Computed values

At the r2SCAN+rVV10 level, the band of the O-H stretch of weakly hydrogen-bonded OH bonded to Si (one mode per cell) at the reacting site before the step Zn-O-H* + Hf(NMe2)4 → Zn-O-Hf(NMe2)3* + HNMe2 (earlier: ZnMe2 binds at O-H and loses Me as CH4, then H2O replaces the grafted group's Me with OH, releasing CH4) on Q³ α-cristobalite SiO₂(101) surface (4.9 SiOH nm⁻²) (1.6 nm² cell) (remark: such values missed their lab check in r2SCAN+rVV10) shows a harmonic wavenumber of 3703 cm^-1 and an ω_harm (D in place of H) of 2697 cm^-1.